DFT results

When Lu4Ti3O12 (P-1) is calculated with r2SCAN, the G is 93 GPa and the modulus of elasticity in tension is 239 GPa. We ran r2SCAN+rVV10 on rhombohedral NaLuTe2 (R-3m) and found that its G is 24 GPa and its modulus of elasticity in tension is 58 GPa. We ran PBEsol on monoclinic Ta5NbC6 (C2/m) and found that its G is 230 GPa and its modulus of elasticity in tension is 563 GPa. We ran r2SCAN on orthorhombic Y12Co5Hg (Immm) and found that its G is 30 GPa and its modulus of elasticity in tension is 76 GPa. We ran r2SCAN+rVV10 on monoclinic Ge2P2S6 (Pc) and found that its G is 12 GPa and its modulus of elasticity in tension is 30 GPa. When Ag2PS3 (P21/c) is calculated with r2SCAN+rVV10, the G is 13 GPa and the modulus of elasticity in tension is 36 GPa. When hexagonal CeNi4Zn (P-6m2) is calculated with r2SCAN, the G is 62 GPa and the modulus of elasticity in tension is 162 GPa. When tetragonal CaCo2Si2 (I4/mmm) is calculated with r2SCAN+rVV10, the G is 93 GPa and the modulus of elasticity in tension is 223 GPa. When rhombohedral ZrMoN2 (R-3m) is calculated with r2SCAN, the G is 117 GPa and the modulus of elasticity in tension is 311 GPa. We ran r2SCAN on triclinic MnNbO4 (P-1) and found that its G is 77 GPa and its modulus of elasticity in tension is 199 GPa. We ran r2SCAN on monoclinic Ti3BiTe (P2_1/m) and found that its G is 36 GPa and its modulus of elasticity in tension is 91 GPa. We ran r2SCAN+rVV10 on tetragonal ordered Ge0.75Si0.25 (P-4m2) and found that its G is 60 GPa and its modulus of elasticity in tension is 143 GPa. We ran r2SCAN+rVV10 on tetragonal TiGeO4 (I4_1md) and found that its G is 128 GPa and its modulus of elasticity in tension is 328 GPa. We ran PBEsol on Cs2Th3Te6 (C2/m) and found that its G is 12 GPa and its modulus of elasticity in tension is 31 GPa. We ran r2SCAN on monoclinic MgZr15Si16 (Cm) and found that its G is 91 GPa and its modulus of elasticity in tension is 225 GPa. When tetragonal Cu3AlSe4 (I-42m) is calculated with r2SCAN, the G is 17 GPa and the modulus of elasticity in tension is 48 GPa. When Zr2ZnN (Cmcm) is calculated with r2SCAN, the G is 93 GPa and the modulus of elasticity in tension is 232 GPa. We ran r2SCAN on tetragonal Zr5Hg2In (I4/mmm) and found that its G is 46 GPa and its modulus of elasticity in tension is 120 GPa. We ran r2SCAN on beta1-Mg3In and found that its G is 20 GPa and its modulus of elasticity in tension is 53 GPa. We ran r2SCAN+rVV10 on Sc3Rh2In3 (P-62m) and found that its G is 45 GPa and its modulus of elasticity in tension is 117 GPa. When orthorhombic UAl4 (Imma) is calculated with r2SCAN, the G is 63 GPa and the modulus of elasticity in tension is 151 GPa. We ran r2SCAN on tetragonal FeCo6 (I4/mmm) and found that its G is 109 GPa and its modulus of elasticity in tension is 278 GPa. We ran r2SCAN on orthorhombic Sr2CeO4 (Pbam) and found that its G is 50 GPa and its modulus of elasticity in tension is 129 GPa. When hexagonal ScCrC2 (P6_3/mmc) is calculated with r2SCAN, the G is 140 GPa and the modulus of elasticity in tension is 338 GPa.